Task: estimate the PBEsol result for Au substituting for Ca in CaGe2O5 (space group Pbam) (1 in 4).
Answer: energy of substitution 8.88 eV

Task: estimate the HSE06 result for Al substituting for Mg (Al_{Mg}) in Ga2 Mg1 Ti1 (space group P4/mmm) (1 in every 8 substituted) (remark: doubtful).
Answer: energy of substitution -0.25 eV

Q: What does rVV10 give for P substituting for Se (P_{Se}) (site 3 of 4) in As1 Se2 (space group C2/m) (1 in every 24 substituted)?
A: The energy of substitution is 0.59 eV.

Q: What does PBEsol+D3(BJ) give for Hg substituting for Zn (Hg_{Zn}) in As4 Cd1 Si2 Zn1 (space group I4̄) (1 in every 8 substituted) (remark: doubtful: it includes the strain energy of another functional's geometry)?
A: The energy of substitution is 0.62 eV.

Q: What does PBEsol give for Ag substituting for Sr (Ag_{Sr}) (4-fold site) in strontium hafnate (space group Cmcm) (1 in every 8 substituted)?
A: The energy of substitution is 7.40 eV.

Task: estimate the rVV10 result for As substituting for Te (site 1 of 2) in Hf2Se3Te (space group P3m1) (1 in 8).
Answer: energy of substitution 0.85 eV

Q: What does r2SCAN give for Nb substituting for Ta (Nb_{Ta}) in Ge2 Hf1 Ta2 Ti1 (space group I4mm) (1 in every 10 substituted)?
A: The energy of substitution is -0.18 eV.

Task: estimate the PET-OMAD-S (machine-learned potential) result for Nb substituting for Hf (site 1 of 2) in Hf4ZnC2Sb (space group P-6m2) (1 in 16).
Answer: energy of substitution 0.62 eV

Task: estimate the PET-OMat-S (machine-learned potential) result for Gd substituting for Sr (Gd_{Sr}) in orthorhombic SrCuO₂ (1 in every 8 substituted).
Answer: energy of substitution -1.50 eV

Q: What does rSCAN give for Br substituting for Te (Br_{Te}) (3-fold site) in As1 Te2 (space group C2/m) (1 in every 24 substituted) (remark: doubtful: it includes the strain energy of another functional's geometry)?
A: The energy of substitution is -0.90 eV.

Q: What does TM give for As substituting for Bi (As_{Bi}) in Bi1 Mg3 Rh3 (space group R3̄m) (1 in every 4 substituted) (remark: doubtful: it includes the strain energy of another functional's geometry)?
A: The energy of substitution is -0.72 eV.

Q: What does HSE06 give for Zr substituting for Nb (Zr_{Nb}) in Hf2 Nb1 Sb1 (space group P4/mmm) (1 in every 8 substituted)?
A: The energy of substitution is 0.05 eV.

Task: estimate the r2SCAN result for Sb substituting for Al (Sb_{Al}) in Cr3Si-type triniobium aluminide (1 in every 8 substituted).
Answer: energy of substitution -0.36 eV

Q: What does r2SCAN-L give for Ga substituting for Si (Ga_{Si}) (site 4 of 7) in C7 Ge1 Si7 Sn1 (space group P3m1) (1 in every 21 substituted) (remark: doubtful: it includes the strain energy of another functional's geometry)?
A: The energy of substitution is -1.00 eV.

Q: What does LDA give for Bi substituting for S (Bi_{S}) (next to 3 Mo) in Mo3 S4 Te4 W1 (space group P6̄m2) (1 in every 16 substituted) (remark: doubtful: it includes the strain energy of another functional's geometry)?
A: The energy of substitution is 2.07 eV.

Q: What does PET-OMat-S (machine-learned potential) give for Ta substituting for V (site 1 of 3) in V6MoRu (space group P4/mmm) (1 in 24)?
A: The energy of substitution is 0.36 eV.

Q: What does SevenNet-l3i5 (machine-learned potential) give for Cd substituting for Pd (Cd_{Pd}) (6-fold site) in Ba1 Pd5 (space group P6/mmm) (1 in every 30 substituted)?
A: The energy of substitution is -0.73 eV.

Task: estimate the OFR2 result for Si substituting for Sn (Si_{Sn}) in full-Heusler ZrRu₂Sn (1 in every 8 substituted) (remark: doubtful: it includes the strain energy of another functional's geometry).
Answer: energy of substitution -0.27 eV

Task: estimate the HSE06 result for Ta substituting for Mg (Ta_{Mg}) (3-fold site) in low-pressure magnesium boron nitride (1 in every 24 substituted).
Answer: energy of substitution 2.67 eV

Task: estimate the PBEsol result for Pt substituting for Au (next to 2 Au and 10 Cu) in Au3Cu13 (space group Amm2) (1 in 6).
Answer: energy of substitution -0.39 eV

Q: What does r2SCAN give for P substituting for Se (P_{Se}) (site 1 of 4) in 6R-tantalum diselenide (1 in every 16 substituted) (remark: doubtful: it includes the strain energy of another functional's geometry)?
A: The energy of substitution is 0.85 eV.

Task: estimate the r2SCAN result for Co substituting for In (Co_{In}) in indium germanate (space group Fd3̄m) (1 in every 8 substituted).
Answer: energy of substitution 2.86 eV

Q: What does r2SCAN+D3(BJ) give for As substituting for O in rhombohedral BaBiO3 (space group R-3) (1 in 18) (remark: doubtful: it includes the strain energy of another functional's geometry)?
A: The energy of substitution is 2.25 eV.

Q: What does SevenNet-l3i5+D3(BJ) (machine-learned potential) give for In substituting for Ga in zinc-blende GaAs (space group F-43m) (1 in 27)?
A: The energy of substitution is 0.38 eV.